{"formula": "BaZn₂As₂", "sg": "P3̄m1, #164", "xc": "DFT (r2SCAN)", "theoretical density [g/cm³]": 5.76, "signed distance to the hull of all other phases (positive above) [meV atom⁻¹]": 39, "cohesive energy per atom [eV atom⁻¹]": 2.94}
{"formula": "Sr₂₄AgSi₇O₈", "sg": "Pm, #6", "xc": "r²SCAN+rVV10", "theoretical density [g/cm³]": 4.13, "signed distance to the hull of all other phases (positive above) [meV atom⁻¹]": 16, "cohesive energy per atom [eV atom⁻¹]": 4.15}
{"formula": "Th₂N", "sg": "R3̄m, #166", "xc": "DFT (r2SCAN)", "theoretical density [g/cm³]": 11.21, "signed distance to the hull of all other phases (positive above) [meV atom⁻¹]": 233, "cohesive energy per atom [eV atom⁻¹]": 6.48, "total density of states (TDOS) at EF [per eV per atom]": 0.84}
{"formula": "hcp Cd", "sg": "P63/mmc", "xc": "DFT (r2SCAN)", "theoretical density [g/cm³]": 8.44, "cohesive energy per atom [eV atom⁻¹]": 1.07, "total density of states (TDOS) at EF [per eV per atom]": 0.229, "experiment": "density 8.6 g/cm³ (hcp, 298 K), cohesive energy 1.16 eV per atom (sublimation energy)"}
{"formula": "Sc₂WC₂Br", "sg": "P6̄m2, #187", "xc": "DFT (r2SCAN)", "theoretical density [g/cm³]": 7.47, "signed distance to the hull of all other phases (positive above) [meV atom⁻¹]": 188, "cohesive energy per atom [eV atom⁻¹]": 6.17, "total density of states (TDOS) at EF [per eV per atom]": 0.54}
{"formula": "KZr₁₄S₁₂", "sg": "Cmmm, #65", "xc": "DFT (r2SCAN)", "theoretical density [g/cm³]": 5.14, "signed distance to the hull of all other phases (positive above) [meV atom⁻¹]": 62, "cohesive energy per atom [eV atom⁻¹]": 5.89, "total density of states (TDOS) at EF [per eV per atom]": 0.29}
{"formula": "CaHgC₄", "sg": "P6/mmm, #191", "xc": "r²SCAN+rVV10", "theoretical density [g/cm³]": 5.70, "signed distance to the hull of all other phases (positive above) [meV atom⁻¹]": 20, "cohesive energy per atom [eV atom⁻¹]": 5.82, "total density of states (TDOS) at EF [per eV per atom]": 0.22}
{"formula": "NaCo₃O₆", "sg": "C2/m, #12", "xc": "r²SCAN+U+rVV10", "theoretical density [g/cm³]": 4.42, "signed distance to the hull of all other phases (positive above) [meV atom⁻¹]": 45}
{"formula": "ordered Sr₀.₅Ca₀.₅ZnO₂", "sg": "P2₁/m, #11", "xc": "DFT (r2SCAN)", "theoretical density [g/cm³]": 5.20, "signed distance to the hull of all other phases (positive above) [meV atom⁻¹]": 26, "cohesive energy per atom [eV atom⁻¹]": 4.62}
{"formula": "Zr5CoRhIn", "sg": "P4/mmm", "xc": "DFT (r2SCAN)", "theoretical density [g/cm³]": 7.69, "signed distance to the hull of all other phases (positive above) [meV atom⁻¹]": 80, "cohesive energy per atom [eV atom⁻¹]": 5.48, "total density of states (TDOS) at EF [per eV per atom]": 0.81}
{"formula": "Ba4RuO5", "sg": "Immm", "xc": "DFT (r2SCAN)", "theoretical density [g/cm³]": 6.37, "cohesive energy per atom [eV atom⁻¹]": 5.28}
{"formula": "Co₂O₃", "sg": "C2/m, #12", "case": "no spin", "xc": "r²SCAN+U+rVV10", "theoretical density [g/cm³]": 6.08, "experiment": "Co2O3 (phase not stated): density 5.18 g/cm³ (given as specific gravity)"}
{"formula": "alpha-As₄S₄", "xc": "optB86b-vdW", "theoretical density [g/cm³]": 3.62, "signed distance to the hull of all other phases (positive above) [meV atom⁻¹]": -11, "experiment": "density 3.6 g/cm³ (realgar, given as specific gravity)"}
{"formula": "CdBeTe2", "sg": "Pna21", "xc": "r²SCAN+rVV10", "theoretical density [g/cm³]": 5.63, "signed distance to the hull of all other phases (positive above) [meV atom⁻¹]": 18, "cohesive energy per atom [eV atom⁻¹]": 3.03}
{"formula": "TlPbIn₉Hf₃(BO₃)₁₄", "sg": "R3, #146", "xc": "DFT (r2SCAN)", "theoretical density [g/cm³]": 5.90, "signed distance to the hull of all other phases (positive above) [meV atom⁻¹]": 22, "cohesive energy per atom [eV atom⁻¹]": 6.06}
{"formula": "AgHf₂Te₂", "sg": "I4/mmm, #139", "xc": "r²SCAN+D4", "theoretical density [g/cm³]": 9.86, "total density of states (TDOS) at EF [per eV per atom]": 0.293}
{"formula": "La2InGe2", "sg": "P4/mbm", "xc": "r²SCAN+rVV10", "theoretical density [g/cm³]": 6.83, "signed distance to the hull of all other phases (positive above) [meV atom⁻¹]": -40, "cohesive energy per atom [eV atom⁻¹]": 4.73, "total density of states (TDOS) at EF [per eV per atom]": 0.46}
{"formula": "WAs₂Se₂", "sg": "P3m1, #156", "xc": "r²SCAN+rVV10", "theoretical density [g/cm³]": 7.16, "cohesive energy per atom [eV atom⁻¹]": 4.30}
{"formula": "TlAlS₂", "sg": "I4/mcm, #140", "xc": "DFT (r2SCAN)", "theoretical density [g/cm³]": 5.14, "signed distance to the hull of all other phases (positive above) [meV atom⁻¹]": 39, "cohesive energy per atom [eV atom⁻¹]": 3.91}
{"formula": "KHgB₂CN", "sg": "Cm, #8", "xc": "r²SCAN+rVV10", "theoretical density [g/cm³]": 4.33, "signed distance to the hull of all other phases (positive above) [meV atom⁻¹]": 152, "cohesive energy per atom [eV atom⁻¹]": 4.94, "total density of states (TDOS) at EF [per eV per atom]": 0.25}
{"formula": "Ti3ReO", "sg": "Cmcm", "xc": "DFT (r2SCAN)", "theoretical density [g/cm³]": 8.40, "cohesive energy per atom [eV atom⁻¹]": 6.16, "total density of states (TDOS) at EF [per eV per atom]": 0.936}
{"formula": "Ba₃AlO₃NHF", "sg": "Cmce, #64", "xc": "r²SCAN+rVV10", "theoretical density [g/cm³]": 5.60, "signed distance to the hull of all other phases (positive above) [meV atom⁻¹]": -14, "cohesive energy per atom [eV atom⁻¹]": 5.38}
{"formula": "Ba3CrO5", "sg": "P4/mmm", "xc": "DFT (PBEsol)", "theoretical density [g/cm³]": 6.43, "signed distance to the hull of all other phases (positive above) [meV atom⁻¹]": 33, "total density of states (TDOS) at EF [per eV per atom]": 0.36}
{"formula": "Ba₅BeB₂N₆", "sg": "I4/mmm, #139", "xc": "r²SCAN+rVV10", "theoretical density [g/cm³]": 4.88, "signed distance to the hull of all other phases (positive above) [meV atom⁻¹]": 18, "cohesive energy per atom [eV atom⁻¹]": 5.16}
{"formula": "Hf₂GaSb₃", "sg": "P4̄m2, #115", "xc": "DFT (r2SCAN)", "theoretical density [g/cm³]": 9.91, "signed distance to the hull of all other phases (positive above) [meV atom⁻¹]": -18, "cohesive energy per atom [eV atom⁻¹]": 4.38, "total density of states (TDOS) at EF [per eV per atom]": 0.34}
{"formula": "Zr₆CO", "sg": "R32, #155", "xc": "DFT (r2SCAN)", "theoretical density [g/cm³]": 6.42, "signed distance to the hull of all other phases (positive above) [meV atom⁻¹]": 51, "cohesive energy per atom [eV atom⁻¹]": 6.56, "total density of states (TDOS) at EF [per eV per atom]": 0.87}
{"formula": "monoclinic In₂Ge₂O₇", "xc": "DFT (r2SCAN)", "theoretical density [g/cm³]": 5.66, "signed distance to the hull of all other phases (positive above) [meV atom⁻¹]": -5, "cohesive energy per atom [eV atom⁻¹]": 4.79}
{"formula": "HfTi3Ge4Sb4", "sg": "Pmma", "xc": "DFT (r2SCAN)", "theoretical density [g/cm³]": 7.87, "signed distance to the hull of all other phases (positive above) [meV atom⁻¹]": 18, "cohesive energy per atom [eV atom⁻¹]": 4.30, "total density of states (TDOS) at EF [per eV per atom]": 0.40}
{"formula": "ordered In₁.₅Al₀.₅O₃", "sg": "Cm, #8", "xc": "DFT (r2SCAN)", "theoretical density [g/cm³]": 6.05, "cohesive energy per atom [eV atom⁻¹]": 4.87}
{"formula": "La₃GaC", "sg": "Pnma, #62", "xc": "DFT (r2SCAN)", "theoretical density [g/cm³]": 6.02, "cohesive energy per atom [eV atom⁻¹]": 4.86, "total density of states (TDOS) at EF [per eV per atom]": 0.173}
{"formula": "Sc3Ge6SbTe12", "sg": "P-1", "xc": "r²SCAN+rVV10", "theoretical density [g/cm³]": 5.78, "signed distance to the hull of all other phases (positive above) [meV atom⁻¹]": 53}
{"formula": "PdHf8C4Br8", "sg": "P3m1", "xc": "DFT (PBEsol)", "theoretical density [g/cm³]": 8.89, "signed distance to the hull of all other phases (positive above) [meV atom⁻¹]": 139, "total density of states (TDOS) at EF [per eV per atom]": 0.16}